Computed values

Calculations on InAlP2 (#122) with DFT-r2SCAN (remark: signs depend on the cell's orientation) yield a r63 (electronic contribution) of -2.00 pm/V and a r41 (electronic contribution) of -2.06 pm/V. Calculations on rhombohedral Zn3B7O13Cl boracite with DFT-r2SCAN (remark: signs depend on the cell's orientation) yield a r33 (electronic contribution) of -0.19 pm/V, a r22 (electronic contribution) of 0.34 pm/V, a r13 (electronic contribution) of -0.10 pm/V and a r51 (electronic contribution) of -0.11 pm/V. With DFT-r2SCAN, we obtain for sodalite-type Cd4Al6O12Te (remark: signs depend on the cell's orientation) a r41 (electronic contribution) of 0.37 pm/V. With DFT-r2SCAN, we obtain for Cu3TaTeSe2S (#8) (remark: signs depend on the cell's orientation) a r13 (electronic contribution) of 1.05 pm/V, a r51 (electronic contribution) of 1.04 pm/V, a r21 (electronic contribution) of -0.79 pm/V, a r23 (electronic contribution) of -0.86 pm/V, a r42 (electronic contribution) of -0.83 pm/V and a r62 (electronic contribution) of -0.78 pm/V. With DFT-r2SCAN, we obtain for TaPtGa (#216) (remark: signs depend on the cell's orientation) a r41 (electronic contribution) of -1.20 pm/V. With DFT-r2SCAN, we obtain for LaAg2BiO2S2 (P4mm) (remark: signs depend on the cell's orientation) a r51 (electronic contribution) of -3.62 pm/V, a r13 (electronic contribution) of -3.30 pm/V and a r33 (electronic contribution) of 0.77 pm/V. With DFT-r2SCAN, we obtain for β1-K2ThF6 (remark: signs depend on the cell's orientation) a r11 (electronic contribution) of 0.34 pm/V. With DFT-r2SCAN, we obtain for Sr3B6O11F2 (#4) (remark: signs depend on the cell's orientation) a r22 (electronic contribution) of -0.61 pm/V, a r61 (electronic contribution) of 0.41 pm/V, a r12 (electronic contribution) of 0.41 pm/V, a r41 (electronic contribution) of 0.29 pm/V, a r63 (electronic contribution) of 0.29 pm/V and a r52 (electronic contribution) of 0.29 pm/V.